First-principles data

With HSE, we obtain for K2PdI2Br4 in C2/m a calculated E_g (direct) of 1.32 eV.
With HSE, we obtain for RbPbF3 in Pmmn a calculated E_g (direct) of 5.33 eV.
With HSE, we obtain for Cs2LaBr5 in P21/m, #11 a calculated E_g (direct) of 5.44 eV.
Calculations on CsFeO2 in I-42d, #122 with r²SCAN yield a calculated E_g (direct) of 2.94 eV.
Calculations on MnTaO4 in P-1, #2 with r2SCAN+U yield a calculated E_g (direct) of 1.36 eV.
With HSE06+D3, we obtain for LuBi3O4Se2 in P4mm, #99 a calculated E_g (direct) of 2.09 eV and a ρ_calc of 9.90 g cm⁻³.
Calculations on LiOH·H2O in Pmn21, #31 with HSE yield a calculated E_g (direct) of 6.97 eV.
Calculations on K2TiF6 in P-3m1 with HSE yield a calculated E_g (direct) of 7.25 eV, a ρ_calc of 2.93 g cm⁻³ and an energy relative to competing phases of 11 meV atom⁻¹. In the lab, it shows a density of 3.012 g/cm³ (trigonal).
Calculations on YBiTeS2 in P3m1, #156 with r2SCAN+rVV10 yield a calculated E_g (direct) of 1.58 eV.
With HSE, we obtain for BaMgTi2O6 in R3, #146 a calculated E_g (direct) of 4.79 eV.
With HSE, we obtain for Ca3PbHfO6 in R-3c a calculated E_g (direct) of 3.59 eV.
With HSE, we obtain for RuSi2P4 in Cm, #8 a calculated E_g (direct) of 2.03 eV.